First-principles data

compound  system  theory  remark  result
Si(100)-(2×1) surface with one NH₂ and one H per dimer (all NH₂ on the same side of the dimer row)  etch step (*Si)2(*SiH)Si(NH2) + HCl(g) → (*Si)2(*SiH)SiCl + NH3(g) (HCl replacing NH2), lateral cell size: 1.18 nm²  RPBE//r2SCAN+rVV10  r2SCAN+rVV10 missed its lab check on barriers; a higher saddle may lie on the way; a proton is already shared or passed in the adsorbed state; the saddle covers only a later part of the step  activation barrier relative to the adsorbed reactants 0.41 eV
hydroxylated hexagonal La2O3(0001), with 10.0 OH per nm²  etch step *La + *OH + HF(g) → *La-F + H2O(g) (HF turning OH into H2O), lateral cell size: 1.20 nm²  RPBE//r2SCAN+rVV10  not checked against measurements; a higher saddle may lie on the way; the saddle covers only a later part of the step; the surface has many forms, and lower ones may exist; the surface is metastable, as it has a lower form  E_act (measured from the beginning of the reaction pathway) 0.38 eV; transition state energy ETS referenced to the free reactants -0.80 eV
bare (110)-oriented In₀.₅Ga₀.₅As substrate  etch step *GaBr2 + HBr(g) → *GaBr2-Br + H (on 1 As), where Br is shared with In (HBr splitting its H-Br bond; once the site has reacted with 2 HBr), lateral cell size: 1.46 nm²  rev-vdW-DF2//r2SCAN+rVV10  not checked against measurements; the alloy is an ordered stand-in; the molecule first splits at other atoms  Ea from an intermediate 0.93 eV; transition state energy ETS referenced to the free reactants -0.18 eV; Ea,rev (from an intermediate) 1.16 eV
α-quartz SiO₂(0001) with 9.7 geminal OH groups per nm²  etch step (*O)2SiF(OH) + HF(g) + NH3(g) → (*O)SiF2(OH) + *OH + NH3(g) (HF breaking the Si-O back bond, with NH3 as the proton's relay), in-plane supercell area: 1.44 nm2  ωB97M-V//r2SCAN+rVV10 with a CCSD(T) cluster correction  r2SCAN+rVV10 missed its lab check on barriers  ΔE‡ relative to the initial state 1.20 eV; apparent activation barrier relative to the separated reactants 0.06 eV; reverse activation barrier relative to an intermediate 0.62 eV; overall barrier including desorption (largest rise from any state to a later one) 1.20 eV
As₂Se₃ with an amorphous structure  reaction Se-Se + H2 → Se-H + H-Se of one molecule with one Se-Se bond, bond with the minimum transition-state energy among those sampled  PBE0-D3(BJ) on r2SCAN+rVV10 geometries  barely checked against measurements; a learned potential made the glass; probably about 0.2 eV too low, to judge by coupled cluster on molecules  energy barrier relative to the most stable pre-reaction complex at the bond 1.35 eV
bare (101̄0) surface of wurtzite ZnO  etch step *ZnF + HF(g) → *ZnF-F + H (on 1 O), where F is shared with Zn (HF splitting its H-F bond; once the site has reacted with 1 HF), lateral cell size: 1.34 nm²  HSE06-D3(BJ)//r2SCAN+rVV10  not checked against measurements; a barrierless path may exist; a higher saddle may lie on the way; a lower path may exist  activation barrier relative to the adsorbed reactants 0.67 eV; transition state energy ETS referenced to the free reactants -0.38 eV; Ea (reverse) 0.60 eV
LaAlO₃ with an amorphous structure  reaction La-O + H2 → La-H + H-O of one molecule with one La-O bond, bond with the minimum transition-state energy among those sampled  rev-vdW-DF2 on r2SCAN+rVV10 geometries  barely checked against measurements; a learned potential made the glass; probably about 0.2 eV too low, to judge by coupled cluster on molecules; the search is unsure in glasses with a metal; the attacked bond doesn't fully break  energy barrier relative to the most stable pre-reaction complex at the bond 0.33 eV
hydroxylated anatase TiO₂(001) with 4.7 terminal OH/nm²  reaction (O)2Ti(OiPr)2* + H2O → (O)2Ti(OH)(OiPr)* + iPrOH (co-reactant's ligand exchange; following O-H* + Ti(OiPr)4 → O-Ti(OiPr)3* + iPrOH and then O-H* + O-Ti(OiPr)3* → (O)2Ti(OiPr)2* + iPrOH; the grafted Ti is bonded to two O of the surface), 1.28 nm² simulation cell  r2SCAN+rVV10  this method missed its lab check on barriers  activation barrier relative to the adsorbed state 0.39 eV; relative energy of the transition state (zero = separated reactants) -0.32 eV; reverse barrier height with respect to the products in their adsorbed state 0.17 eV; overall energy barrier including desorption (largest rise from any state to a later one) 1.01 eV